Al2MgTe3Se (P1) by r2SCAN+rVV10 shifted to the HSE06 gap → threshold energy for direct absorption of 1 per micrometer 3.22 eV, theoretical offset of the absorption onset above the band gap 0.28 eV, threshold energy for direct absorption of 10 per micrometer 3.62 eV, direct-transition absorption coefficient α(589 nm) 0.00 per μm, ideal solar cell efficiency η (thickness L = 0.5 μm, direct absorption) 3.1 %
Fr3ICl2 (P-3m1) by r2SCAN with spin–orbit coupling → Eg (r2SCAN+SOC) 3.78 eV
ordered Hg0.25Cd0.75Cl2 (R-3m) by r2SCAN+rVV10 shifted to the HSE06 gap → no(589 nm) 1.94, refractive index n in the crystallographic c direction at λ = 589 nm 1.90
ErTb2Li3Se6 (C2/m) by r2SCAN meta-GGA → mean Bader basin volume V_Bader of Li 4.1 Å3, mean Bader basin volume V_Bader of Tb 16.6 Å3, mean Bader basin volume V_Bader of Er 15.4 Å3, mean Bader basin volume V_Bader of Se 36.1 Å3
Zn2CoSc3 (P4/mmm) by r2SCAN meta-GGA → stiffness coefficient c11 139 GPa, stiffness coefficient c12 58.1 GPa, stiffness coefficient c13 67.1 GPa, stiffness coefficient c33 119 GPa, stiffness coefficient c44 71.9 GPa, stiffness coefficient c66 66.4 GPa
SnSc2Tl2S6 (C2/m), 119Sn Mössbauer spectrum by r2SCAN+rVV10 → Sn isomer shift relative to CaSnO3 or SnO2 1.07 mm/s, tin quadrupole splitting Δ 0.19 mm/s, electric field gradient (EFG) Vzz at tin nuclei -2.24 ×10²¹ V/m², ηQ(Sn) 0.34
CrSc2Tl3Se6 (C2/m) by r2SCAN+rVV10 → abs(CQ) for Cr 3.23 MHz, highest Cr NQR frequency 1.80 MHz
RhFe3Mo6N2 (P21) by r2SCAN meta-GGA → net magnetization 0.62 T, electron spin polarisation at εF -18 %